Formula, Space group, Theory, Magnetic moment [μB per atom]
Ca3SbH9B2, P21, GGA-PBEsol, 0.00
intermetallic Hf3Tc2Zn, P-3m1, r²SCAN, 0.00
titanium molybdenum beryllium germanide (TiMoBeGe), P21/m, r²SCAN, 0.00
Tl3BH4Br2, Cmcm, r²SCAN+rVV10, 0.00
KLuHfSe4, P2/m, r²SCAN, 0.00
PdLi2SiO4, P4/nmm, r²SCAN, 0.00
AgGaSnSe4, I-4, r²SCAN, 0.00
NaI3Br3, Cm, r²SCAN+rVV10, 0.00
CrNi2Li5O4F4, C2/m, r²SCAN+U, 0.00
beta-selenium dioxide, Pmc21, r²SCAN+rVV10, 0.00
strontium bismuth tantalum oxide (Sr2BiTaO6), C2/m, r²SCAN, 0.00
InSnSeCl, Pmn21, rev-vdW-DF2, 0.00
NaAs3Te2, P-3m1, r²SCAN, 0.00
cesium lead fluoride (Cs5Pb3F11), Ima2, r²SCAN, 0.00
BaBC7, P-6m2, GGA-PBEsol, 0.00
Ruddlesden–Popper PbCs2I2Cl2, -, r²SCAN+rVV10, 0.00
intermetallic Ca2PtBi, P4/mmm, GGA-PBE, 0.00
intermetallic BaPtBi, P63/mmc, GGA-PBEsol, 0.00
LiInTeI2, Pmmn, r²SCAN+rVV10, 0.00
lithium ruthenium boride (LiRu2B2), P4/mbm, GGA-PBEsol, 0.00
titanium boride (Ti3B2), P4/mbm, r²SCAN, 0.00
BNH2, Cmc21, r²SCAN+D4, 0.00
WB2O6, C2/c, r²SCAN, 0.00
La2CsGeCl2, P-3m1, r²SCAN+rVV10, 0.00